low-density amorphous InGaZnO4 (4.75 g/cm³), Ga atom (bonded to 4 O; 3.90 Å from the defect) at an O vacancy holding one H (charge -1; as H on metal; the missing O was bonded to 1 In and 2 Ga; nearest metals Ga at 1.6 Å, Ga at 1.8 Å, In at 2.3 Å, Zn at 3.2 Å and Zn at 3.2 Å)
functional: r2SCAN
remark: such values missed their lab check; a learned potential made the glass; metals trap two of the electrons, and in HSE06 such forms are almost never as stable as charge +1; the sign means little, as η is near 1
C_Q(⁷¹Ga): 12.7 MHz
electric field gradient asymmetry parameter: 0.95